[PBEsol on r²SCAN+rVV10 geometries] a free-standing (001) film of 8 cation layers cut from monoclinic (P21/c) HfO2, bare (remark: not checked against measurements): surface energy per unit area (mean of both faces) = 1.70 J m⁻², relative energy ΔE referenced to monoclinic P21/c bulk = 350.0 meV per cation, absolute difference in E_vac between the top and bottom surfaces = 0.01 eV
[r²SCAN+rVV10] free-standing (010) slab of polar orthorhombic (Pca21) Hf0.5Zr0.5O2 with 2 cation layers, polarized along c, alternating planes of hafnium and zirconium, 2 oxygen per 27 Å² of each face exchanged for 2 fluorine apiece (remark: not checked against measurements; it may have no barrier to the lower form; only metastable): surface energy per unit area (mean of both faces, relative to the crystal and free HF and H2O at 0 K) = -0.89 J m⁻², total energy referenced to the monoclinic (P21/c) bulk crystal and isolated HF and H2O at T = 0 K = -701.0 meV per cation, relative energy (vs. this slab's lowest-energy structure found) = 352 meV per cation, absolute difference in E_vac between the top and bottom surfaces = 0.00 eV
[r²SCAN on r²SCAN+rVV10 geometries] slab model of the tetragonal ZrO2 (100) surface (P42/nmc, free-standing, 8 cation layers), 1 adsorbed NH3 per face per 37 Å² surface unit cell, indices based on a 3.6 × 3.6 × 5.2 Å unit cell (remark: not checked against measurements; it may have no barrier to the lower form; only metastable): surface energy per unit area (mean of both faces, relative to the crystal and free NH3 at 0 K) = 1.06 J m⁻², total energy referenced to the bulk monoclinic (P21/c) crystal and isolated NH3 molecules at T = 0 K = 389.6 meV per cation